Formula; Symmetry; Method; ħω_p [eV]; RMS Fermi velocity [×10⁵ m/s]; ρ·λ [×10⁻¹⁶ Ω m²]; Minimum plasma frequency [eV]; Largest principal plasma frequency [eV]; Resistivity scaling figure of merit ρλ for the best axis [×10⁻¹⁶ Ω m²]
monoclinic Zn3Cu4Sc2; C2/m; DFT-r2SCAN; 4.47; 4.87; 12.8; 4.02; 4.79; 11.3